First-principles data

## amorphous Co$_{50}$Fe$_{21}$Zr$_{17}$Nb$_{12}$
DFT (r2SCAN) results
remark: a learned potential made the glass
harmonic heat capacity (500 K): 0.359 J/(g K)
harmonic heat capacity (600 K): 0.362 J/(g K)

## amorphous La$_{2}$O$_{3}$-TiO$_{2}$-Ta$_{2}$O$_{5}$ (molar ratio 29.3:57.1:13.6)
r²SCAN with HSE06's shift results
remark: a learned potential made the glass
calculated Tauc gap: 4.579 eV
refractive index at 633 nm: 2.150